Computed values

O vacancy near the Al2O3/Ga-terminated GaAs(001) interface, 2.5 Å into the amorphous Al2O3 from interface 1, the upper cation-terminated (001) face of GaAs against Al2O3, total charge +1, reaction: H in the O vacancy → the vacancy + H on a nearby anion by HISS (remark: one path at one site in one model; not checked against measurements) → activation energy of the forward reaction 2.06 eV, energy of the transition state relative to the final state 0.26 eV, reaction energy (negative = exothermic) 1.80 eV
amorphous InGaZnO4 with 6.9 OH/nm², MoO2Cl2 adsorbed on a full inhibitor layer of (dimethylamino)trimethylsilane (bound by SiMe3(NMe2) + H* → SiC3H9* + C2H7N; 3.4 per nm²), surface cell area 1.16 nm² by r²SCAN+rVV10 (remark: not checked against measurements; one patch of a glass that a learned potential made; the slab has a lower form) → energy of molecular adsorption, with negative values meaning bound -0.32 eV
monoclinic HfO2 (#14), interstitial carbon, charge +1, spin 1/2, about C1 symmetry, nucleus: Hf with 7 O at 2.07 to 2.22 Å and 1 C at 2.39 Å, 2.39 Å from the atom with the most spin by DD-PBE0 on HSE06 geometries → local spin population from Voronoi analysis 0.077 electrons
attack of OH⁻ on Si(OH)3-CH2SiH3 (a cluster representing SiC or SiCO) with Si–C cleavage in water, plus 3 explicit H2O, etchant conc. 1 M, proceeding associatively by DLPNO-CCSD(T)/CBS//B3LYP-D4 plus ωB97M-V/SMD solvation (remark: this method missed its lab check; the change with temperature is unreliable) → log10 of the Eyring rate constant per bond (s⁻¹) at 80 °C and 1 M etchant -2.2
ionizing collision of an electron with a free BiH2 molecule producing BiH + H⁺ + 2e by B2GP-PLYP-D3(BJ)//ωB97X-D3(BJ) (remark: not checked against measurements) → thermodynamic energy threshold E_thr at 0 K 15.63 eV
H-covered Ge(100) at 12.5 H atoms/nm², starting from the clean p(2×2) buckled-dimer surface, 1.28 nm² supercell by r²SCAN+rVV10 (remark: a rebuilt layer, which a real surface needn't reach) → broken backbonds per supercell 4
amorphous Ta2O5 with 4.7 OH/nm², reaction OH* + aniline → NHPh* + H2O, 10 Pa gas pressure, 1.27 nm² cell by transition-state theory on ωB97M-V//r²SCAN+rVV10 (remark: r2SCAN+rVV10 missed its lab check on sticking probabilities; one patch of a glass that a learned potential made; the slab has a lower form) → Arrhenius activation energy referenced to the adsorbed state at 250 °C 1.39 eV, log10 k_fwd (k_fwd in s⁻¹, adsorbed reactant) at 250 °C -0.8, log10 kr (reverse reaction, kr in s⁻¹) at 250 °C 9.7, log10 of the reactive sticking probability at 250 °C -4.8
electron-attachment-induced fragmentation of vapor-phase GeHF into GeF⁻ and neutral H by ωB97M-V//ωB97X-D3(BJ) (remark: not checked against measurements) → thermodynamic energy threshold E_thr at 0 K 1.90 eV
amorphous In-Ga-Zn oxide (In:Ga:Zn = 2:1:1), O atom (bonded to 2 Ga and 1 Zn; 2.99 Å from the defect) at interstitial H (charge -1; as H on metal; nearest metals Zn at 1.7 Å, Zn at 1.7 Å, In at 2.5 Å, Ga at 3.0 Å and Zn at 3.2 Å) by r2SCAN meta-GGA (remark: not checked against measurements; a learned potential made the glass; usually not the lowest form at this charge; without the cell's charged background, about 0.2 eV higher per unit of positive charge; with the core hole its sign may differ) → O 1s binding energy shift without final-state effects, relative to the O average in the defect-free film 0.27 eV, initial-state O 1s core-level binding energy shift relative to the same atom in the defect-free structure -0.24 eV
bare (111) facet of bixbyite-structured Y2O3, reaction Y(HCOO)* + HCOOH(g) → Y(HCOO)2* + H* (on O) at a top Y atom (originally bonded to 5 O), 1.94 nm² supercell by HSE06-D3(BJ)//r²SCAN+rVV10 (remark: not checked against measurements; a state may be metastable) → ΔE_uptake of the ligand -2.24 eV
La substituting for Zr at the 180° domain wall on (100) in ferroelectric orthorhombic (Pca2_1) ZrO2, unflipped tetragonal distortion, zero polar-layer shift across the wall, q = -1, defect at x = 0, y = 0, z = 0 of the nonpolar parent cell, areal density 1/(51 Å²) on the wall by LDA on r²SCAN+rVV10 geometries (remark: not checked against measurements; the wall slides freely from some places; the fixed cell favours places midway through a step; uncorrected for its images' field, which can attract the wall) → domain-wall binding energy of the defect (positive = bound) 0.137 eV
gaseous RuO2, name: ruthenium dioxide by CCSD(T)//ωB97X-D3(BJ) → vertical ionization energy 9.96 eV
Ge–Ge oxidation by H2O2(aq) in the GeH2F-GeH3 cluster model of Ge, concerted oxidation pathway, an alternative to the lowest one located, 3 additional explicit waters, etchant concentration 1 mol/L by LC-ωPBE-D3(BJ)/SMD//B3LYP-D4 (remark: this method missed its lab check; ωB97M-V's barriers for Ge and SiGe are far above those from measured etch rates) → effective activation Gibbs energy at 25 °C (maximum rise above the lowest preceding minimum, reactants included) 158.2 kJ/mol
indium phosphide (InP) (#216), ordered Ga-for-In substitution (1 per 4 In sites), electrically neutral P-43m cell of In3GaP4, tensile test along [111], fully relaxed apart from the imposed strain by r2SCAN meta-GGA → shortest Ga–P bond length at peak stress among bonds present in the unstrained crystal 2.39 angstrom, longest Ga-P distance at maximum stress among pairs that are neighbours in the undeformed lattice 2.87 angstrom, shortest In–P bond length at peak stress among bonds present in the unstrained crystal 2.56 angstrom, longest In-P distance at maximum stress among pairs that are neighbours in the undeformed lattice 2.80 angstrom
bare NiSi(010), in the setting Pnma, whose b is the shortest axis, C atom (in C2H5; bonded to 2 H and C, and to Si of the surface; one of 2 alike) of reacted GaEt3 (split into C2H5Ga (on Ni) and 2 × C2H5 (on Si)), coverage 0.89 per nm² by r²SCAN ΔSCF on r²SCAN+rVV10 geometries (remark: its lab check passed, but had no case like this; the thin slab distorts; the surface is metastable, as it has a lower form; other products may be lower) → C 1s core-level binding energy relative to EF (calibrated against one experimental peak) 283.73 eV
H at the Σ5 (210)[001] symmetric tilt grain boundary in fcc Cu, interstitial, 3.5 solute atoms/nm² by PBEsol + Landauer transport (remark: the same calculation in r2SCAN missed its lab check on pure metals' clean boundaries) → RA_doped − RA_clean 0.071 fΩ m², specific resistance 0.211 fΩ m², mean probability of electron backscattering at the interface 19.6 %, Landauer conductance per unit area 0.9318 ×10¹⁵ S/m²